ZrSSe in P3m1, No. 156, two-dimensional crystal, 1 layer | PBE+D3(BJ) | ionization energy: 5.80 eV
TiO2 in Pnma, No. 62, (010) slab, 3.8 Å film | PBEsol | ionization energy: 7.84 eV; vs measured: TiO2 (phase not stated): ionisation energy 7.3 eV
zinc-blende Si0.5Ge0.5 in F-43m, No. 216, (110) slab, 9.9 Å film, hydrogen-capped | HSE06 | ionization energy: 4.97 eV
Sc3InAlN5 in I4mm, (110) surface, 8.9 Å film | LDA | ionization energy: 4.20 eV
YSc2N3, (110) film, about 9 Å thick ({100} on the underlying cubic axes), with In for the outermost Y | PBE | ionization energy: 4.19 eV
Hg2ZnTe3 in Imm2, No. 44, (100) slab, 9.1 Å film | TPSS | ionization energy: 5.09 eV
wurtzite SnC in P63mc, (11-20) surface, 5.3 Å film, hydrogen-capped | PBE0@PBE | ionization energy: 5.89 eV
SnSb2Te4, sheet | PBEsol | ionization energy: 4.87 eV
AgInGe2O6 in R-3, (11-20) surface, 5.2 Å film | HSE06@PBE | ionization energy: 6.97 eV
BiAlO3 in C2/m, No. 12, (001) slab, 13.5 Å film | PBE | ionization energy: 5.04 eV
ordered PbS0.8Se0.2 in I4/mmm, No. 139, (110) slab, 8.8 Å film | LDA | ionization energy: 4.55 eV
Hf2Pt2Se3S5, sheet | PW91 | ionization energy: 5.77 eV
CdZnSSe in R3m, No. 160, (11-20) slab, 4.1 Å film | PBEsol | ionization energy: 5.89 eV
SnPS3 in R-3, No. 148, two-dimensional crystal, 1 layer | PBE0@PBE | ionization energy: 6.49 eV
Li2TaSbO6 in R-3, No. 148, (11-20) slab, 5.2 Å film | PBEsol | ionization energy: 6.68 eV
GaAl2P3 in Imm2, (100) surface, 3.9 Å film | HSE06@PBE | ionization energy: 6.39 eV
Sc2O3 in P-3m1, No. 164, (0001) slab, 22.2 Å film | LDA | ionization energy: 7.29 eV
LaNbO4 in I41/a, (001) surface, 5.7 Å film | vdW-DF2 | ionization energy: 6.92 eV
Si3As3N in P63/m, No. 176, (0001) slab, 5.7 Å film | r2SCAN | ionization energy: 5.56 eV
La2ScAlO6 in R-3, No. 148, (11-20) slab, 11.1 Å film | PBEsol | ionization energy: 5.98 eV
ScAlO3 in C2/m, No. 12, (001) slab, 19.2 Å film | RPBE | ionization energy: 5.79 eV
ordered W0.5Mo0.5Te2, two-dimensional crystal | HSEsol | ionization energy: 5.19 eV
ZrSiN2F2, thin film exposing the (010) face, about 7 Å thick (on the ordered crystal's own axes), with H for the outermost F | PW91 | ionization energy: 5.61 eV
SrSO3 in P21/m, No. 11, (010) slab, 10.5 Å film | HSE06@PBE | ionization energy: 6.83 eV
PtPdS4 in P2/m, sheet, 2 layers | PBE+D3(BJ) | ionization energy: 5.44 eV
Mg2Ge3O8, thin film exposing the (100) face, about 10 Å thick (on the ordered crystal's own axes) | PBEsol | ionization energy: 5.53 eV
ordered InSe0.75S0.25 in Cm, No. 8, two-dimensional crystal, 2 layers | PBE+D3(BJ) (remark: doubtful) | ionization energy: 5.66 eV
ordered Sr0.5Ca0.5O in P-6m2, No. 187, (11-20) slab, 5.1 Å film | PBE+D3(BJ) | ionization energy: 2.42 eV
Ga2NAs in R3m, (11-20) surface, 7.1 Å film | r2SCAN | ionization energy: 5.12 eV
2H-GaSb, (10-10) slab, 3.7 Å film | LAK | ionization energy: 5.06 eV; vs measured: GaSb (F-43m): ionisation energy 4.76 eV
B2NP, thin film exposing the (11-20) face, about 7 Å thick (on the ordered crystal's own axes), with As for the outermost P | PBEsol+D3 | ionization energy: 4.82 eV
wurtzite AlAs, (10-10) slab, 17.4 Å film | LDA | ionization energy: 5.40 eV; vs measured: AlAs (F-43m): ionisation energy 6 eV